Simulation summary

Formula & Space group & System & Theory & Remark & Vacuum work function [eV] \\
\hline
TaSe2 & - & isolated sheet & revPBE & - & 5.3 \\
CoFe & #221 & (1 1 0) surface plane, film 9.9 angstroms in thickness & DFT-PBEsol & - & 5.0 \\
TiWS2Se2 & #8 & isolated sheet, 1L nanosheet & DFT (LDA) & doubtful & 6.0 \\
IrRu2NiGe2 & P-4m2 & (001) surface, 6.2 Å film & DFT-PBEsol & - & 4.6 \\
VSe & P63/mmc & (10-10) surface, 12.7 Å film & DFT-PBE & - & 4.5 \\
MgCaSi & #62 & (0 1 0) surface plane, film 4.4 angstroms in thickness & DFT-PBEsol & - & 2.8 \\
BiInPCl & #160 & isolated sheet, 3 ML & PBE+D3(BJ) & doubtful & 5.5 \\
Fe3Sn & P63/mmc & (0001) surface, 8.5 Å film & DFT-PBEsol & - & 4.6 \\
Ti5ZrN6 & #12 & (0 1 0) surface plane, film 9.2 angstroms in thickness & r2SCAN+rVV10 & - & 3.2 \\
AlCuCo & #156 & (11-20) surface plane, film 5.3 angstroms in thickness & DFT-PBE & - & 4.2 \\
Co9MoTa2 & #166 & (0001) surface plane, film 18.4 angstroms in thickness & DFT-PBEsol & - & 5.0 \\
B3As2Sb & #156 & (11-20) surface plane, film 5.2 angstroms in thickness & DFT-r2SCAN & - & 5.3 \\